Simulation summary

trigonal Ni2ScP2 [P-3m1]; PBEsol+DMFT; largest long-lived d-shell local moment in the paramagnetic state 0.086 Bohr magnetons; maximum equal-time d-shell moment 1.020 Bohr magnetons
tetragonal Ni3Ir [P4/mmm]; PBEsol+DMFT; largest long-lived d-shell local moment in the paramagnetic state 0.349 Bohr magnetons; maximum equal-time d-shell moment 1.056 Bohr magnetons
tetragonal InFeMn2N [P4/mmm], neutral point defect Vac_In, calculated in a cell of 30 atoms; PBEsol+DMFT; largest long-lived d-shell local moment in the paramagnetic state 3.424 Bohr magnetons; maximum equal-time d-shell moment 3.612 Bohr magnetons
hexagonal AlPdGd [P-62m]; PBEsol+DMFT; largest long-lived d-shell local moment in the paramagnetic state 0.001 Bohr magnetons; maximum equal-time d-shell moment 0.769 Bohr magnetons; quasiparticle mass renormalisation 1.002
cubic Zn4RhSc [F-43m], point defect Nb_Sc, substituted fraction x = 1/4; PBEsol+DMFT; largest long-lived d-shell local moment in the paramagnetic state 1.066 Bohr magnetons; maximum equal-time d-shell moment 2.031 Bohr magnetons
Ti2CrIr [Fm-3m], V substituting for Cr, 25% V; PBEsol+DMFT; largest long-lived d-shell local moment in the paramagnetic state 1.553 Bohr magnetons; maximum equal-time d-shell moment 2.360 Bohr magnetons
monoclinic TiTe3 [P21/m]; PBEsol+DMFT; largest long-lived d-shell local moment in the paramagnetic state 0.038 Bohr magnetons; maximum equal-time d-shell moment 1.584 Bohr magnetons; quasiparticle mass renormalisation 1.069
tetragonal AgAu4Mn [P4/mmm], (101)-oriented surface, 9.4-Å-thick slab; PBEsol+DMFT (remark: not the ground state); largest long-lived d-shell local moment in the paramagnetic state 4.044 Bohr magnetons; maximum equal-time d-shell moment 4.109 Bohr magnetons
tetragonal Ni5PtCoFe [P4/mmm]; PBEsol+DMFT; largest long-lived d-shell local moment in the paramagnetic state 2.513 Bohr magnetons; maximum equal-time d-shell moment 2.741 Bohr magnetons
monoclinic Sn3NbS8 [P2/m], 2D form, 1L nanosheet; PBEsol+DMFT; largest long-lived d-shell local moment in the paramagnetic state 0.231 Bohr magnetons; maximum equal-time d-shell moment 1.656 Bohr magnetons; quasiparticle mass renormalisation 1.168
orthorhombic SnZnFeO4 [Imma]; PBEsol+DMFT; largest long-lived d-shell local moment in the paramagnetic state 3.855 Bohr magnetons; maximum equal-time d-shell moment 3.875 Bohr magnetons
3R-NbSe2 [R3m]; PBEsol+DMFT; largest long-lived d-shell local moment in the paramagnetic state 0.283 Bohr magnetons; maximum equal-time d-shell moment 1.714 Bohr magnetons; quasiparticle mass renormalisation 1.195